Relaxed structures from a DFT study of interstitial H near the interface of Al2O3 on As-terminated GaAs(001)

They can include metastable forms and reference structures, such as a clean host or a free molecule. Learned potentials proposed many of the starting structures, and made any amorphous part.

A periodic cell (Al56As56Ga48H5O78, net moment 1 μB), relaxed in r2SCAN:
243
Lattice="11.3358 0 0 0 11.3358 0 -0.0883 -0.3394 31.3893" pbc="T T T"
As 3.55 3.55 0.208
As 10.074 3.936 0.176
As 1.082 6.574 0.247
As 7.518 7.332 0.326
As 0.863 0.398 0.386
H 11.32 5.377 0.397
As 10.282 10.048 0.575
As 4.874 10.156 0.731
As 6.516 0.673 0.825
Ga 8.521 5.409 1.555
Ga 11.254 2.47 1.728
Ga 2.664 5.288 1.671
Ga -0.003 8.096 1.795
Ga 5.866 8.208 1.898
Ga 2.77 10.981 1.875
Ga 8.455 10.985 2.036
Ga 5 3.099 2.119
As 7.132 3.963 3.022
As 4.214 6.77 3.041
H 4.19 4.032 3.141
As 1.346 3.856 3.207
As 9.867 6.723 3.191
As 1.43 9.476 3.246
As 4.144 1.082 3.292
As 9.894 1.142 3.284
As 7.152 9.526 3.469
Ga 5.642 5.327 4.47
Ga 8.443 2.582 4.611
Ga 11.278 5.286 4.605
Ga 2.869 8.088 4.629
Ga 0.002 10.975 4.624
Ga 2.77 2.51 4.703
Ga 5.625 11.005 4.687
Ga 8.539 8.063 4.773
As 7.055 1.125 6.039
As 4.25 3.953 6.022
As 1.408 6.69 6.02
As 1.366 1.056 6.086
As 9.861 3.932 6.075
As 7.015 6.684 6.068
As 4.213 9.559 6.068
As 9.945 9.569 6.076
Ga 8.482 11.006 7.448
Ga 5.63 2.529 7.458
Ga 11.277 2.476 7.475
Ga 2.823 5.314 7.475
Ga 8.443 5.318 7.502
Ga 0.022 8.132 7.457
Ga 5.646 8.154 7.473
Ga 2.797 10.979 7.492
As 4.235 1.086 8.87
As 9.877 1.067 8.904
As 1.384 3.89 8.876
As 7.043 3.897 8.913
As 9.899 6.746 8.866
As 4.222 6.753 8.895
As 1.397 9.541 8.9
As 7.068 9.583 8.872
Ga 2.809 2.483 10.301
Ga 8.459 2.483 10.323
Ga 5.643 5.345 10.307
Ga 11.293 5.311 10.285
Ga 2.809 8.149 10.332
Ga 8.485 8.155 10.29
Ga 11.294 10.947 10.296
Ga 5.664 11.02 10.29
As 1.389 1.029 11.679
As 4.226 3.936 11.707
As 9.841 3.943 11.718
As 1.379 6.701 11.719
As 7.083 6.737 11.732
As 4.239 9.607 11.694
As 9.865 9.555 11.74
As 7.08 1.064 11.758
Ga 11.251 2.444 13.012
Ga 5.683 2.563 13.108
Ga 11.257 8.079 13.115
Ga 5.68 8.214 13.08
Ga 2.831 11.001 13.141
Ga 2.796 5.305 13.164
Ga 8.446 5.328 13.243
Ga 8.486 10.974 13.215
As 1.354 3.763 14.438
As 9.948 1.087 14.541
As 4.255 1.185 14.487
As 4.284 6.808 14.499
As 1.377 9.488 14.46
As 7.031 9.537 14.619
As 7.031 3.886 14.685
As 9.903 6.723 14.671
Ga 11.224 5.029 15.908
Ga 2.825 8.172 15.92
Ga 0.108 10.972 15.901
Ga 5.655 11.128 15.906
Ga 2.794 2.491 15.992
Ga 5.481 5.306 16.022
Ga 8.531 2.427 16.081
Ga 8.533 8.221 16.122
As 1.914 6.058 17.015
As 9.575 10.144 17.142
As 3.698 10.193 17.155
As 1.847 0.607 17.397
As 3.697 4.338 17.44
As 7.037 1.018 17.545
As 10.122 3.583 17.505
As 7.045 6.687 17.5
H 5.939 2.103 17.723
H 1.426 6.284 18.433
Al 8.697 5.211 18.58
Al 10.045 9.842 19.406
Al 4.247 10.259 19.499
O 9.741 6.115 19.676
Al 6.403 7.393 19.719
O 10.91 8.33 19.954
O 5.077 8.732 20.019
O 5.312 0.287 20.09
O 8.185 4.344 20.148
O 8.417 10.134 20.118
O 2.246 7.498 20.228
O 2.581 10.313 20.177
Al 7.274 0.129 20.27
O 2.731 1.99 20.259
Al 1.484 0.572 20.398
O 5.48 3.246 20.414
O 5.136 6.255 20.449
Al 1.2 9.076 20.389
O 0.066 10.655 20.409
O 8.261 1.604 20.553
Al 4.446 1.792 20.569
O 0.264 1.964 20.599
O 0.359 4.633 20.611
Al 3.951 7.551 20.703
Al 7.246 3.069 20.803
O 2.846 4.687 20.799
Al 1.551 5.915 20.767
O 7.754 7.746 20.786
Al 1.538 3.27 20.928
Al 9.891 4.759 20.908
Al 9.601 7.423 20.906
Al 4.596 4.696 21.124
Al 9.989 1.662 21.274
Al 7.881 9.243 21.851
O 9.701 3.272 22.057
O 9.615 8.905 22.145
O 7.209 10.924 22.109
O 9.744 6.057 22.157
O 1.073 9.058 22.166
O 1.776 0.62 22.277
O 4.404 1.697 22.341
O 3.774 7.714 22.439
Al 10.943 10.127 22.378
O 10.148 0.408 22.492
O 1.33 6.371 22.492
O 7.013 2.905 22.583
O 4.849 4.525 22.843
O 1.486 3.446 22.877
Al 3.407 0.39 23.017
Al 2.079 7.912 23.012
O 4.145 10.242 22.953
O 6.69 8.525 23.159
Al 4.948 8.809 23.26
Al 5.454 2.605 23.439
Al 8.574 3.062 23.405
Al 1.351 1.802 23.56
Al 7.515 0.227 23.741
Al 1.315 5.062 23.684
Al 9.537 5.938 23.877
O 8.641 1.552 24.226
O 11.213 10.336 24.184
O 6.019 0.939 24.366
O 8.494 4.513 24.352
Al 10.052 0.413 24.522
O 2.748 1.137 24.494
O 8.758 7.39 24.451
O -0.029 1.808 24.6
Al 4.605 5.059 24.574
O 11.1 5.374 24.63
O 2.765 5.609 24.573
O 8.659 10.417 24.555
O 2.065 8.48 24.669
Al 6.745 7.667 24.811
O 4.971 3.326 24.945
O 4.935 8.242 24.933
O 6.286 5.934 25.007
Al 9.121 8.89 25.331
Al 0.786 9.521 25.394
Al 7.496 4.89 25.818
Al 3.495 9.009 25.8
O 4.262 10.6 25.949
Al 5.626 0.37 26.005
Al 2.867 0.55 26.182
O 7.577 8.514 26.257
O 10.73 8.753 26.285
Al -0.008 1.986 26.377
Al 2.74 6.042 26.362
O 1.919 10.352 26.387
O 10.309 0.521 26.495
O 4.153 5.042 26.475
Al 10.823 5.142 26.457
O 8.979 5.609 26.602
Al 4.735 3.389 26.719
O 4.47 1.522 26.839
O 1.711 1.875 26.818
O 6.999 0.073 26.947
O 10.621 3.479 26.94
O 1.137 5.63 26.936
O 6.569 3.838 26.963
O 3.177 7.688 26.958
Al 7.72 8.39 27.983
Al 11.114 8.696 28.105
Al 10.328 0.319 28.267
O 3.75 3.159 28.408
Al 8.827 5.64 28.381
O 7.426 6.724 28.497
Al 1.764 2.382 28.559
O 10.549 5.52 28.624
O 9.408 8.608 28.62
Al 6.939 0.131 28.669
O 11.179 1.791 28.722
Al 6.824 3.566 28.732
O 1.042 7.63 28.665
O 0.2 10.353 28.656
Al 4.453 1.4 28.758
Al 2.967 7.716 28.752
Al 10.559 3.55 28.94
O 8.518 3.985 28.902
Al 1.049 5.757 28.877
O 5.137 -0.241 28.991
O 6.243 1.934 29.005
O 8.809 0.019 29.114
O 2.664 0.893 29.061
O 1.059 3.913 29.092
O 2.908 5.906 29.054
O 7.103 9.518 29.201
O 4.843 7.785 29.285
O 5.672 4.855 29.39
O 2.943 9.434 29.368
Al 3.903 4.501 29.621
Al 1.754 10.751 29.553
Al 6.104 6.568 29.747
Al 4.761 9.544 29.741
Al 8.779 9.733 29.968
H 7.058 -0.019 30.853

A periodic cell (Al56As56Ga48H5O78, net moment 1 μB), relaxed in r2SCAN:
243
Lattice="11.3358 0 0 0 11.3358 0 -0.0883 -0.3394 31.3893" pbc="T T T"
As 9.664 3.404 0.063
As 3.675 3.565 0.272
As 1.114 6.533 0.266
As 1.108 0.514 0.417
H 0.055 5.467 0.49
As 10.164 9.961 0.519
As 6.924 6.663 0.551
H 5.841 5.602 0.694
As 4.883 10.147 0.731
As 6.572 0.589 0.935
Ga 11.245 2.433 1.6
Ga 8.685 5.08 1.578
Ga 2.682 5.272 1.709
Ga 11.304 8.097 1.749
Ga 5.389 2.657 1.776
Ga 2.826 11.052 1.909
Ga 5.751 8.223 2.032
Ga 8.555 10.896 2.066
As 7.07 3.896 3.105
As 9.857 6.669 3.14
As 1.318 3.823 3.164
As 4.154 6.724 3.152
As 1.426 9.485 3.21
As 9.933 1.124 3.282
As 4.171 1.157 3.34
As 7.143 9.524 3.491
Ga 5.635 5.314 4.549
Ga 8.433 2.493 4.634
Ga 11.271 5.258 4.58
Ga -0.001 10.948 4.62
Ga 2.711 2.523 4.706
Ga 8.539 8.011 4.746
Ga 2.778 8.079 4.665
Ga 5.609 11.013 4.721
As 4.216 3.926 6.034
As 1.356 6.658 6.046
As 1.361 1.031 6.09
As 7.057 1.075 6.089
As 9.851 3.897 6.059
As 7.019 6.664 6.082
As 4.184 9.541 6.065
As 9.938 9.526 6.067
Ga 5.616 2.499 7.466
Ga 11.266 2.454 7.473
Ga 2.797 5.3 7.487
Ga 8.447 5.277 7.506
Ga -0.01 8.104 7.478
Ga 5.623 8.139 7.472
Ga 2.789 10.961 7.504
Ga 8.485 10.951 7.468
As 9.873 1.038 8.907
As 4.221 1.066 8.885
As 1.368 3.865 8.885
As 7.028 3.875 8.915
As 4.207 6.734 8.899
As 9.877 6.717 8.885
As 1.381 9.521 8.903
As 7.054 9.547 8.885
Ga 2.795 2.464 10.313
Ga 8.448 2.456 10.321
Ga 5.631 5.326 10.311
Ga 11.28 5.287 10.295
Ga 2.795 8.133 10.336
Ga 8.465 8.124 10.309
Ga 11.286 10.927 10.307
Ga 5.654 10.997 10.298
As 1.378 1.009 11.69
As 4.214 3.919 11.712
As 9.826 3.92 11.722
As 1.367 6.682 11.723
As 7.065 6.713 11.747
As 9.852 9.534 11.746
As 4.226 9.587 11.7
As 7.07 1.044 11.762
Ga 11.239 2.427 13.019
Ga 5.674 2.546 13.111
Ga 11.247 8.061 13.121
Ga 5.665 8.197 13.089
Ga 2.785 5.29 13.17
Ga 2.822 10.983 13.15
Ga 8.476 10.956 13.221
Ga 8.435 5.306 13.251
As 1.342 3.748 14.442
As 9.937 1.073 14.546
As 4.247 1.17 14.49
As 4.27 6.793 14.508
As 1.367 9.471 14.467
As 7.02 9.522 14.622
As 7.02 3.869 14.692
As 9.893 6.705 14.675
Ga 11.215 5.014 15.915
Ga 2.813 8.158 15.931
Ga 0.098 10.958 15.904
Ga 5.646 11.114 15.91
Ga 2.785 2.477 15.992
Ga 5.472 5.292 16.027
Ga 8.522 2.414 16.087
Ga 8.524 8.206 16.123
As 1.906 6.041 17.023
As 9.561 10.132 17.14
As 3.687 10.184 17.159
As 1.836 0.597 17.397
As 3.689 4.321 17.444
As 7.029 1.005 17.548
As 10.109 3.574 17.512
As 7.034 6.68 17.499
H 5.932 2.091 17.726
H 1.415 6.26 18.443
Al 8.69 5.213 18.582
Al 10.039 9.847 19.405
Al 4.243 10.269 19.501
O 9.737 6.121 19.672
Al 6.399 7.401 19.715
O 10.907 8.336 19.949
O 5.076 8.744 20.018
O 5.304 0.298 20.09
O 8.412 10.145 20.117
O 8.179 4.355 20.152
O 2.242 7.508 20.223
O 2.577 10.322 20.177
Al 7.267 0.138 20.269
O 2.724 1.998 20.253
Al 1.477 0.581 20.395
O 5.476 3.257 20.415
O 5.129 6.267 20.439
Al 1.195 9.084 20.385
O 0.061 10.662 20.404
O 8.25 1.616 20.554
Al 4.439 1.805 20.565
O 0.257 1.972 20.596
O 0.355 4.64 20.609
Al 3.947 7.563 20.698
Al 7.241 3.082 20.81
O 2.842 4.694 20.793
Al 1.548 5.923 20.76
O 7.751 7.755 20.781
Al 1.533 3.277 20.926
Al 9.889 4.767 20.907
Al 9.598 7.43 20.901
Al 4.592 4.709 21.12
Al 9.982 1.672 21.272
Al 7.878 9.251 21.847
O 9.696 3.281 22.056
O 9.611 8.913 22.14
O 7.204 10.931 22.108
O 9.746 6.068 22.154
O 1.067 9.066 22.162
O 1.77 0.629 22.271
O 4.394 1.712 22.337
O 3.771 7.727 22.434
Al 10.937 10.138 22.374
O 10.136 0.415 22.486
O 1.331 6.379 22.487
O 7.009 2.927 22.59
O 4.849 4.556 22.837
O 1.485 3.453 22.873
O 4.152 10.256 22.945
Al 3.401 0.399 23.01
Al 2.075 7.922 23.006
O 6.689 8.533 23.156
Al 4.946 8.819 23.256
Al 5.446 2.616 23.436
Al 8.574 3.075 23.409
Al 1.345 1.809 23.559
Al 7.515 0.235 23.739
Al 1.318 5.07 23.679
Al 9.548 5.955 23.875
O 8.636 1.561 24.226
O 11.211 10.353 24.177
O 6.014 0.955 24.352
O 8.514 4.527 24.358
Al 10.048 0.424 24.526
O 2.739 1.136 24.488
O 8.762 7.404 24.45
O -0.041 1.822 24.591
Al 4.601 5.078 24.57
O 11.109 5.389 24.629
O 2.757 5.622 24.577
O 8.657 10.425 24.558
O 2.066 8.498 24.66
Al 6.745 7.677 24.807
O 4.93 3.338 24.928
O 4.933 8.251 24.929
O 6.295 5.944 25.009
Al 9.124 8.899 25.337
Al 0.785 9.536 25.384
Al 7.517 4.907 25.817
Al 3.49 9.018 25.794
O 4.25 10.61 25.946
Al 5.611 0.38 25.982
Al 2.851 0.563 26.183
O 7.573 8.513 26.261
O 10.739 8.769 26.28
Al -0.02 2.013 26.37
Al 2.729 6.05 26.369
O 1.908 10.364 26.389
O 10.312 0.538 26.499
O 4.155 5.065 26.474
Al 10.831 5.137 26.454
O 8.995 5.646 26.619
Al 4.728 3.405 26.703
O 4.469 1.538 26.818
O 1.706 1.908 26.789
O 6.986 0.061 26.914
O 10.618 3.493 26.947
O 6.573 3.833 26.918
O 1.13 5.642 26.962
O 3.163 7.702 26.955
Al 7.728 8.434 27.986
Al 11.13 8.735 28.105
Al 10.341 0.347 28.274
O 3.74 3.168 28.399
Al 8.855 5.658 28.398
Al 1.744 2.387 28.538
Al 6.941 0.169 28.629
O 7.488 6.786 28.593
O 9.413 8.676 28.583
Al 4.445 1.414 28.721
O 11.215 1.804 28.724
Al 6.822 3.578 28.689
O 10.557 5.519 28.714
O 1.04 7.651 28.679
Al 2.95 7.743 28.746
O 0.212 10.384 28.683
O 8.48 4.032 28.886
Al 1.049 5.767 28.914
O 5.149 -0.213 28.994
O 2.679 0.901 28.99
O 6.236 1.95 28.965
O 8.791 0.062 29.087
Al 10.572 3.555 29.094
O 1.09 3.918 29.14
O 2.917 5.93 29.064
O 4.856 7.816 29.241
O 7.094 9.545 29.221
O 5.644 4.869 29.282
O 2.959 9.452 29.377
Al 3.894 4.503 29.606
Al 1.778 10.789 29.579
Al 6.06 6.564 29.656
Al 4.78 9.566 29.723
Al 8.787 9.789 29.939
H 6.878 0.406 30.87

A periodic cell (Al56As56Ga48H5O78, charge -1), relaxed in r2SCAN:
243
Lattice="11.3358 0 0 0 11.3358 0 -0.0883 -0.3394 31.3893" pbc="T T T"
As 1.875 1.273 0.044
As 9.635 3.393 0.038
As 1.12 6.542 0.28
As 7.483 7.15 0.279
As 10.303 10.115 0.439
As 4.311 4.207 0.566
H 0.082 5.468 0.55
H 5.41 5.255 0.699
As 4.939 10.12 0.725
As 6.632 0.557 0.906
Ga 0.017 2.378 1.401
Ga 8.614 5.216 1.392
Ga 11.244 8.195 1.651
Ga 2.899 11.191 1.733
Ga 2.67 5.457 1.878
Ga 5.951 8.168 1.874
Ga 5.553 2.552 1.958
Ga 8.66 10.881 2.01
As 1.465 9.614 3.05
As 1.332 3.832 3.109
As 7.164 3.99 3.09
As 9.882 6.698 3.079
As 10.017 1.175 3.187
As 4.266 6.859 3.155
As 4.186 1.141 3.369
As 7.198 9.547 3.435
Ga -0.01 5.331 4.509
Ga 5.685 5.37 4.529
Ga 0.06 11.013 4.54
Ga 8.557 2.573 4.566
Ga 2.856 8.264 4.568
Ga 2.747 2.588 4.674
Ga 8.609 8.058 4.69
Ga 5.7 11.038 4.696
As 1.44 6.763 5.943
As 7.148 1.149 6.022
As 4.266 3.979 6.004
As 9.936 3.969 6.03
As 10.006 9.584 6.012
As 1.404 1.083 6.056
As 7.081 6.725 6.052
As 4.249 9.624 6.062
Ga -0.013 2.511 7.44
Ga 5.684 2.547 7.413
Ga 2.845 5.385 7.418
Ga 0.057 8.16 7.413
Ga 5.677 8.186 7.441
Ga 8.551 11.01 7.41
Ga 8.504 5.332 7.466
Ga 2.84 11.036 7.48
As 1.425 3.937 8.84
As 9.94 6.777 8.841
As 7.111 9.608 8.842
As 4.28 1.132 8.856
As 9.925 1.092 8.876
As 7.082 3.927 8.88
As 4.255 6.785 8.869
As 1.431 9.575 8.869
Ga 2.846 2.532 10.273
Ga 8.495 2.505 10.287
Ga -0.008 5.34 10.257
Ga 5.677 5.372 10.277
Ga 2.84 8.184 10.302
Ga 8.519 8.179 10.264
Ga -0.003 10.975 10.272
Ga 5.705 11.047 10.261
As 1.424 1.065 11.653
As 7.115 1.091 11.734
As 4.26 3.972 11.693
As 9.872 3.969 11.691
As 1.411 6.733 11.695
As 7.115 6.765 11.711
As 4.272 9.637 11.669
As 9.896 9.583 11.72
Ga 11.276 2.469 12.992
Ga 5.714 2.586 13.086
Ga 2.82 5.339 13.146
Ga 11.286 8.106 13.095
Ga 5.709 8.242 13.059
Ga 2.859 11.031 13.116
Ga 8.476 5.351 13.22
Ga 8.512 10.999 13.196
As 1.371 3.794 14.42
As 1.4 9.521 14.444
As 9.969 1.114 14.527
As 4.282 1.209 14.466
As 4.309 6.841 14.483
As 7.053 9.566 14.606
As 7.058 3.912 14.667
As 9.929 6.75 14.655
Ga 11.24 5.053 15.903
Ga 2.844 8.201 15.905
Ga 0.132 11.006 15.891
Ga 5.669 11.154 15.9
Ga 2.814 2.514 15.962
Ga 5.506 5.334 16.001
Ga 8.545 2.448 16.072
Ga 8.559 8.25 16.107
As 1.941 6.08 16.996
As 9.598 10.172 17.14
As 3.699 10.233 17.154
As 1.861 0.651 17.383
As 3.724 4.354 17.414
As 7.039 1.046 17.544
As 10.128 3.608 17.503
As 7.069 6.711 17.478
H 5.943 2.134 17.712
H 1.473 6.314 18.416
Al 8.681 5.208 18.597
Al 9.999 9.857 19.419
Al 4.2 10.307 19.509
O 9.72 6.1 19.703
Al 6.352 7.433 19.667
O 10.847 8.34 19.955
O 5.041 8.786 20.007
O 5.28 0.32 20.122
O 8.359 10.133 20.112
O 8.152 4.337 20.167
O 2.175 7.49 20.242
O 2.535 10.318 20.213
Al 7.233 0.135 20.289
O 2.686 1.961 20.345
O 5.042 6.303 20.281
Al 1.137 9.071 20.407
O 0.023 10.657 20.441
Al 1.439 0.563 20.511
O 5.433 3.258 20.481
O 8.217 1.604 20.578
Al 4.401 1.804 20.647
O 0.224 1.953 20.658
O 0.321 4.617 20.677
Al 3.899 7.597 20.667
Al 7.208 3.074 20.841
O 2.801 4.651 20.788
Al 1.525 5.892 20.816
O 7.696 7.736 20.771
Al 9.857 4.751 20.946
Al 9.554 7.417 20.915
Al 1.5 3.254 21.009
Al 4.56 4.777 21.076
Al 9.945 1.645 21.318
Al 7.82 9.218 21.847
O 9.65 3.257 22.09
O 9.551 8.893 22.146
O 7.176 10.91 22.131
O 9.724 6.063 22.177
O 1.003 9.037 22.182
O 1.707 0.626 22.385
O 4.353 1.659 22.42
O 3.725 7.786 22.397
Al 10.874 10.11 22.421
O 10.069 0.38 22.523
O 1.343 6.34 22.543
O 6.979 2.856 22.623
O 4.831 5.009 22.736
O 1.475 3.428 22.964
Al 2.047 7.911 23.013
O 4.124 10.27 23.029
Al 3.315 0.371 23.132
O 6.642 8.526 23.168
Al 4.897 8.813 23.278
Al 5.557 2.28 23.511
Al 8.554 3.029 23.457
Al 1.318 1.801 23.718
Al 7.545 0.129 23.778
Al 1.329 5.055 23.768
Al 9.545 5.934 23.903
O 11.174 10.31 24.214
O 8.587 1.511 24.277
O 8.488 4.513 24.349
O 6.017 0.793 24.426
Al 4.624 5.127 24.447
O 8.719 7.371 24.45
Al 10.026 0.382 24.628
O 2.694 1.066 24.641
O 8.655 10.359 24.605
O 11.223 1.797 24.683
O 5.036 3.377 24.72
O 11.095 5.37 24.672
O 2.792 5.574 24.652
O 2.025 8.434 24.674
Al 6.691 7.674 24.824
O 4.886 8.262 24.951
O 6.257 5.949 25.066
Al 9.086 8.827 25.385
Al 0.722 9.435 25.402
Al 7.537 4.937 25.812
Al 3.414 8.977 25.861
Al 5.567 0.275 26.079
O 4.174 10.576 26.139
O 7.52 8.489 26.266
O 10.685 8.674 26.309
Al 2.713 0.496 26.446
O 1.837 10.231 26.416
O 10.257 0.454 26.546
Al 11.232 1.98 26.503
Al 4.947 3.33 26.465
Al 10.805 5.11 26.523
Al 2.767 5.902 26.463
O 4.137 4.838 26.567
O 8.989 5.665 26.603
O 4.562 1.622 26.826
O 1.63 1.996 26.807
O 6.667 3.754 26.847
O 6.972 -0.035 26.956
O 10.485 3.467 26.996
O 1.136 5.533 26.976
O 3.181 7.588 26.974
Al 7.643 8.349 27.992
Al 11.074 8.616 28.153
Al 10.288 0.217 28.332
Al 8.816 5.671 28.391
O 2.68 0.576 28.451
O 7.351 6.675 28.451
Al 1.726 2.292 28.633
O 10.527 5.536 28.646
O 9.337 8.525 28.61
Al 6.938 0.097 28.673
Al 4.434 1.332 28.7
O 11.148 1.712 28.678
Al 6.826 3.522 28.663
O 1.034 7.565 28.684
O 0.173 10.265 28.706
O 3.505 2.885 28.84
Al 2.954 7.644 28.773
O 6.242 1.902 28.945
O 8.459 4.035 28.873
Al 1.014 5.679 28.921
O 5.149 -0.261 29.044
O 2.887 5.81 29.034
O 8.741 -0.098 29.132
Al 10.485 3.495 29.068
O 0.976 3.846 29.159
O 5.604 4.758 29.232
O 7.002 9.435 29.242
O 4.82 7.689 29.296
O 2.978 9.342 29.395
Al 1.8 10.688 29.491
Al 3.867 4.419 29.599
Al 6.059 6.451 29.71
Al 4.824 9.466 29.727
Al 8.702 9.592 30.031
H 6.836 0.548 30.85

A periodic cell (Al56As56Ga48H5O78, charge +1), relaxed in r2SCAN:
243
Lattice="11.3358 0 0 0 11.3358 0 -0.0883 -0.3394 31.3893" pbc="T T T"
As 9.563 3.442 0.193
As 1.157 6.595 0.334
As 7.488 7.289 0.345
As 0.843 0.387 0.41
As 4.197 4.12 0.474
H 0.097 5.525 0.535
H 5.334 5.113 0.616
As 10.297 10.015 0.57
As 4.82 10.146 0.739
As 6.553 0.548 0.937
Ga 8.541 5.302 1.481
Ga 11.137 2.499 1.722
Ga 2.659 5.431 1.886
Ga 0.01 8.077 1.875
Ga 5.868 8.19 1.913
Ga 2.713 10.979 1.915
Ga 5.463 2.532 1.988
Ga 8.58 10.93 2.115
As 7.073 3.984 3.118
As 1.323 3.845 3.19
As 9.812 6.689 3.178
As 4.233 6.817 3.192
As 1.407 9.486 3.319
As 4.046 1.117 3.363
As 9.912 1.149 3.367
As 7.124 9.545 3.48
Ga 5.627 5.341 4.597
Ga 11.26 5.303 4.604
Ga 8.412 2.576 4.673
Ga 2.843 8.121 4.732
Ga 5.598 11.027 4.727
Ga 11.318 10.973 4.708
Ga 2.687 2.553 4.764
Ga 8.523 8.058 4.773
As 1.349 1.063 6.143
As 7.032 1.119 6.084
As 9.862 3.936 6.088
As 4.207 3.951 6.063
As 1.374 6.685 6.056
As 7.017 6.697 6.109
As 9.915 9.548 6.112
As 4.203 9.589 6.123
Ga 5.607 2.525 7.495
Ga 11.253 2.486 7.52
Ga 2.787 5.322 7.52
Ga 8.447 5.314 7.533
Ga -0.007 8.124 7.499
Ga 5.628 8.161 7.516
Ga 8.46 10.992 7.488
Ga 2.79 10.997 7.554
As 4.221 1.098 8.917
As 9.856 1.063 8.926
As 1.363 3.89 8.914
As 7.028 3.901 8.927
As 9.882 6.742 8.904
As 4.201 6.754 8.918
As 1.378 9.541 8.921
As 7.051 9.577 8.909
Ga 2.791 2.49 10.342
Ga 8.438 2.482 10.344
Ga 5.629 5.347 10.328
Ga 11.275 5.31 10.322
Ga 8.467 8.15 10.328
Ga 11.277 10.946 10.321
Ga 5.65 11.02 10.326
Ga 2.789 8.152 10.358
As 1.372 1.025 11.699
As 4.215 3.942 11.725
As 9.82 3.94 11.735
As 1.366 6.7 11.738
As 4.22 9.605 11.712
As 7.067 1.063 11.777
As 7.064 6.733 11.754
As 9.852 9.552 11.758
Ga 11.234 2.443 13.026
Ga 5.67 2.564 13.123
Ga 11.244 8.076 13.133
Ga 5.66 8.212 13.098
Ga 2.784 5.308 13.183
Ga 2.815 10.998 13.163
Ga 8.474 10.971 13.231
Ga 8.43 5.323 13.263
As 1.344 3.758 14.442
As 9.937 1.084 14.547
As 4.244 1.185 14.493
As 4.268 6.806 14.514
As 1.365 9.482 14.473
As 7.019 9.532 14.623
As 7.019 3.88 14.697
As 9.894 6.716 14.679
Ga 11.215 5.019 15.913
Ga 2.811 8.169 15.938
Ga 0.094 10.968 15.905
Ga 5.648 11.127 15.905
Ga 2.783 2.487 15.997
Ga 5.469 5.301 16.027
Ga 8.521 2.419 16.085
Ga 8.524 8.214 16.121
As 1.902 6.045 17.022
As 9.55 10.148 17.128
As 3.691 10.194 17.145
As 1.836 0.602 17.395
As 3.689 4.33 17.443
As 7.03 1.012 17.544
As 10.121 3.564 17.502
As 7.041 6.677 17.482
H 5.932 2.098 17.725
H 1.395 6.248 18.441
Al 8.695 5.202 18.556
Al 10.049 9.845 19.383
Al 4.26 10.262 19.48
O 9.75 6.112 19.634
Al 6.409 7.393 19.695
O 10.918 8.33 19.918
O 5.092 8.737 19.995
O 5.317 0.29 20.077
O 8.192 4.346 20.129
O 8.426 10.139 20.106
O 2.742 1.992 20.227
O 2.263 7.505 20.188
O 2.595 10.309 20.153
Al 7.277 0.129 20.257
Al 1.497 0.567 20.363
O 5.491 3.254 20.405
O 5.146 6.259 20.427
Al 1.212 9.074 20.35
O 0.078 10.65 20.378
Al 4.455 1.8 20.545
O 8.26 1.606 20.551
O 0.275 1.957 20.59
O 0.371 4.631 20.577
Al 1.567 5.916 20.708
Al 3.963 7.557 20.674
Al 7.256 3.077 20.797
O 2.86 4.685 20.765
O 7.759 7.746 20.757
Al 1.551 3.27 20.887
Al 9.903 4.755 20.871
Al 9.605 7.421 20.86
Al 4.605 4.704 21.109
Al 9.994 1.66 21.259
Al 7.888 9.236 21.83
O 9.712 3.274 22.04
O 9.748 6.061 22.11
O 9.62 8.887 22.115
O 1.083 9.053 22.128
O 7.204 10.914 22.093
O 1.812 0.6 22.237
O 4.417 1.706 22.32
Al 10.947 10.105 22.335
O 1.366 6.369 22.439
O 3.789 7.716 22.411
O 10.145 0.381 22.456
O 7.023 2.937 22.58
O 1.513 3.439 22.836
O 4.851 4.544 22.835
Al 3.437 0.384 22.989
Al 2.092 7.913 22.97
O 4.173 10.235 22.964
O 6.707 8.509 23.151
Al 4.966 8.792 23.245
Al 5.456 2.628 23.417
Al 8.59 3.076 23.395
Al 1.382 1.789 23.494
Al 1.349 5.061 23.618
Al 7.511 0.231 23.716
Al 9.553 5.96 23.823
O 11.194 10.291 24.149
O 8.651 1.549 24.189
O 6.019 0.951 24.345
O 8.539 4.529 24.355
O 8.772 7.388 24.448
Al 10.051 0.387 24.452
O 2.76 1.134 24.465
O -0.004 1.737 24.51
O 11.136 5.409 24.54
O 8.651 10.417 24.535
Al 4.615 5.069 24.572
O 2.763 5.596 24.572
O 2.071 8.463 24.635
Al 6.76 7.662 24.808
O 4.961 3.332 24.93
O 4.941 8.219 24.92
O 6.313 5.927 25.03
Al 9.133 8.898 25.315
Al 0.787 9.499 25.356
Al 7.555 4.902 25.831
Al 3.493 8.99 25.769
O 4.258 10.586 25.935
Al 5.615 0.364 25.968
Al 2.856 0.523 26.139
Al 0.002 1.971 26.26
Al 10.849 5.077 26.309
O 7.595 8.514 26.258
O 10.739 8.76 26.276
Al 2.708 6.027 26.356
O 1.917 10.326 26.358
O 10.32 0.53 26.485
O 4.13 5.03 26.492
O 9.069 5.612 26.637
Al 4.754 3.385 26.697
O 10.677 3.454 26.744
O 4.453 1.515 26.815
O 1.687 1.804 26.832
O 6.985 0.063 26.914
O 6.59 3.83 26.935
O 3.149 7.68 26.941
O 1.088 5.629 26.957
Al 7.748 8.401 27.985
Al 11.131 8.74 28.083
Al 10.318 0.389 28.256
O 3.781 3.145 28.424
Al 8.89 5.616 28.414
O 7.486 6.735 28.511
Al 6.939 0.139 28.625
Al 1.634 2.342 28.555
O 9.431 8.646 28.614
Al 4.436 1.396 28.706
Al 6.829 3.567 28.706
O 1.019 7.636 28.676
Al 2.936 7.735 28.73
O 0.196 10.403 28.659
O 11.144 1.852 28.805
O 8.494 3.992 28.921
O 10.551 5.45 28.913
Al 1.02 5.743 28.872
O 5.133 -0.236 28.987
O 6.227 1.933 28.979
O 2.882 5.923 29.033
O 8.796 0.056 29.107
O 2.647 0.948 29.155
O 1.116 3.897 29.23
O 7.125 9.544 29.217
O 5.664 4.888 29.314
O 4.841 7.798 29.27
Al 10.558 3.574 29.383
O 2.931 9.45 29.362
Al 3.903 4.543 29.499
Al 1.741 10.768 29.58
Al 6.124 6.584 29.712
Al 4.747 9.55 29.727
Al 8.819 9.772 29.934
H 6.742 0.547 30.881
